Formula; System; Method; Minimum bond length from adsorbed-species nitrogen to surface ruthenium [Å]
atomic N on PF3-precovered Ru(0001) (2.9 PF3/nm²); 1.02 nm² cell; rev-vdW-DF2; 1.91